Simulation summary

ωB97M-V/C-PCM//B3LYP-D4 run on Si–N bond cleavage in the silicon nitride cluster model Si(NH₂)₂(OH)-NHSiH₃ by HF with acetic acid in aqueous solution, associative mechanism, 3 additional explicit waters, preformed etchant complex at 1 mol/L (remark: this method missed its lab check; in ωB97M-V/SMD it lies below a neighboring minimum, so is no barrier from that side) finished: Gibbs energy of the second transition state relative to the separated reactants (H transfer, 25 °C) = -37.2 kJ/mol
hybrid DFT (HSE06) run on MgO (Fm-3m), P on O's site, net spin 1 μB at charge +4 and 0 μB at charge +3 (remark: it has rearranged away from the named sites; one charge is never the lowest (negative U); an unsure charge correction) finished: mass-weighted displacement ΔQ between the charge states (+4/+3) = 1.44 amu^½ Å, largest displacement of an atom between the charge states (+4/+3) = 0.15 Å
transition-state theory with Eckart tunneling on PW6B95-D3(BJ)//ωB97X-D3(BJ) run on silyl-transfer reaction NbCl₅ + SiHCl₃ → Nb(SiCl₃)Cl₄ + HCl in the gas phase (remark: not checked against measurements) finished: log10 of the rate constant in cm³ molecule⁻¹ s⁻¹ (100 °C, high-pressure limit) = -31.8, log10 of the rate constant in cm³ molecule⁻¹ s⁻¹ (200 °C, high-pressure limit) = -28.3, log10 of the rate constant in cm³ molecule⁻¹ s⁻¹ (300 °C, high-pressure limit) = -26.0, log10 of the rate constant in cm³ molecule⁻¹ s⁻¹ (400 °C, high-pressure limit) = -24.3
transition-state theory on HSE06-D3(BJ)//r2SCAN+rVV10 run on methylated amorphous SiO₂ with 2.8 Si-CH₃/nm² and 1.4 OH/nm² (model of SiOCH), tricarbonyl(trimethylenemethane)ruthenium adsorbed on a full inhibitor layer of benzoic acid (bound by PhCOOH + OH* → C7H5O2* + H2O; 0.7 per nm²), slab cell with a surface area of 1.45 nm² (remark: not checked against measurements; one patch of a glass that a learned potential made; the slab may have a lower form; with estimated vibrations) finished: Arrhenius activation energy of molecular desorption (250 °C) = 0.57 eV, log10 of the rate constant of molecular desorption in s⁻¹ (150 °C) = 10.7, log10 of the rate constant of molecular desorption in s⁻¹ (250 °C) = 12.1, log10 of the rate constant of molecular desorption in s⁻¹ (350 °C) = 12.9
CCSD(T)//ωB97X-D3(BJ) run on the gas-phase dissociative ionization e⁻ + InBr3(CO) → InBr3 + CO⁺ + 2 e⁻ (remark: not checked against measurements) finished: thermochemical threshold energy at 0 K = 14.29 eV
r2SCAN (VASP) run on CSi (P6₃mc), B_Si at the (0001) double Shockley stacking fault (2SSF) of type (6,2), 4H stacking, Zhdanov indices ordered towards the Si face, total charge -1 e (remark: not checked against measurements; uncertain by about 0.01 eV from the potential step across the fault) finished: segregation energy (on the site nearest the fault plane, negative if bound, from the bulk's hexagonal site, from the side of the polar fault on which the guest's energy is lower) = 0.178 eV, segregation energy (on the lowest site near the fault, negative if bound, from the bulk's hexagonal site, from the side of the polar fault on which the guest's energy is lower) = 0.051 eV
scalar-relativistic r2SCAN run on two-atom system of uncharged Cs and Re in free space, lowest electronic state found, classical scattering, repulsive part of the potential, vs. center-of-mass energy (remark: not checked against measurements) finished: momentum-transfer cross section (at 100 eV) = 5.83 Å², momentum-transfer cross section (at 300 eV) = 3.81 Å², momentum-transfer cross section (at 1000 eV) = 2.19 Å², momentum-transfer cross section (at 3000 eV) = 1.23 Å²
HSE06 on r2SCAN+rVV10 geometries run on anatase cell of 24 TiO₂ units in which aluminum replaces 2 of the titanium atoms and 1 oxygen atom is missing, most stable configuration found, cell and ions fully relaxed, P2/m symmetry (remark: not checked against measurements) finished: computed band gap = 3.84 eV
rev-vdW-DF2 run on CH2CH adsorbed on Al/Rh-terminated RhAl(110) finished: net Bader charge on the adsorbate = -0.55 e, work function change on adsorption (one adsorbate per 1.01 nm²) = -0.29 eV, highest harmonic wavenumber of the adsorbate = 3050 cm-1
r2SCAN-D4//ωB97X-D3(BJ) run on gas-phase reaction e + (ZnF₂)2 → e + ZnF₂⁺ + ZnF₂⁻ (remark: not checked against measurements) finished: thermochemical threshold energy at 0 K = 13.11 eV
ωB97M-V/SMD//B3LYP-D4 run on H₃PO₄-induced Zr–N bond rupture in the oxidized zirconium nitride surface model Zr(OH)₃-NH₂ under aqueous conditions, with 3 extra explicit water molecules and 1 M etchant, route where the new group first attaches to the metal (remark: this method missed its lab check; includes the metal's uptake of water; the metal may hold too few waters) finished: Gibbs energy of the reactant complex relative to the separated reactants (25 °C) = -124.9 kJ/mol, Gibbs energy of the first transition state relative to the separated reactants (Zr-O forms, 25 °C) = -89.7 kJ/mol, Gibbs energy of the first intermediate relative to the separated reactants (with the bond whole and a new group other than water on the metal, 25 °C) = -159.8 kJ/mol, Gibbs energy of the second transition state relative to the separated reactants (Zr-O forms, 25 °C) = -119.8 kJ/mol, Gibbs energy of the second intermediate relative to the separated reactants (with the bond whole and a new group other than water on the metal, 25 °C) = -163.0 kJ/mol, Gibbs energy of the third transition state relative to the separated reactants (Zr-N breaks and H transfer, 25 °C) = -115.7 kJ/mol
RPBE run on Mo (Im3̄m), Mo vacancy (remark: the same calculation in PBEsol missed its lab check) finished: isotropic principal value of the elastic dipole (positive if it expands the crystal) = -9.2 eV